Calculated properties

Q: What does r²SCAN give for orthorhombic indium zirconium fluoride (InZrF5) (space group Cmce)?
A: The calculated band gap is 3.58 eV.

Task: estimate the r²SCAN result for tetragonal La2P3N7 (space group P-42_1m).
Answer: bulk modulus 185 GPa

Q: What does r2SCAN+rVV10 give for hexagonal tantalum nitride (Ta3N2) (space group P6_3/mmc)?
A: The width of the hyperbolic range of photon energy is 0.33 eV, the chroma C* is 6, the lightness L* is 75, the redness a* is 3, the yellowness b* is 6 and the least plasma energy over polarisations is 1.14 eV.

Task: estimate the r²SCAN result for rhombohedral Ba4PbBi2SnO12 (space group R3).
Answer: magnetic moment 0.00 μB/atom

Q: What does HSE06 give for tetragonal ordered Zr0.5Ti0.5Ru2Ge (space group P4/mmm)?
A: The calculated band gap is 0.74 eV.

Q: What does HSE06 give for rhombohedral MgAl(BO3)(CO3) (space group R3)?
A: The calculated least direct gap is 6.59 eV.

Q: What does Boltzmann equation in r2SCAN give for monoclinic ordered RbGa0.5Al0.5Sn2 (space group P2_1) (temperature: 300)?
A: The mean lattice thermal conductivity at 300 K by the Boltzmann equation in r2SCAN is 0.88 W/(m K), the lattice thermal conductivity in its worst direction at 300 K by the Boltzmann equation in r2SCAN is 0.70 W/(m K), the ratio of the best direction's lattice thermal conductivity to the worst's at 300 K by the Boltzmann equation in r2SCAN is 1.40, the mean width of the phonons, as a share of their frequency, at 300 K by the Boltzmann equation in r2SCAN is 2.98 % and the share of the lattice thermal conductivity that is tunnelling between modes at 300 K by the Boltzmann equation in r2SCAN is 15.25 %.

Q: What does r²SCAN give for the (111) surface of cubic vanadium iridium germanide (VIrGe) (space group F-43m) (remark: may be polar)?
A: The surface energy is 2.02 J/m2.

Task: estimate the r²SCAN result for rhombohedral Fe-Co-Sn compound Fe6Co2Sn (space group R-3).
Answer: density 8.46 g/cm³, energy above competing phases 104 meV/atom, cohesive energy 4.52 eV/atom and states at Fermi level 0.38 per eV per atom

Q: What does r²SCAN give for Li2In2AlGe2As (space group Cmc21)?
A: The density is 4.76 g/cm³, the energy above competing phases is 90 meV/atom and the cohesive energy is 3.08 eV/atom.

Task: estimate the r²SCAN result for the (112) surface of tetragonal tantalum tungsten silicide (TaWSi4) (space group P4/nmm).
Answer: surface energy 2.49 J/m2

Task: estimate the r2SCAN+rVV10 result for the (001) surface of Ni5SnTe2 (space group I4/mmm).
Answer: surface energy 0.24 J/m2